Task: estimate the GGA-PBEsol result for Sn2Ag3Cu3Sb2 [Pm] (remark: doubtful: the cell and its end members may not have kept one structure).
Answer: energy of mixing from Ag3SnSb and Cu3SnSb in the P21/m structure 20.18 meV/atom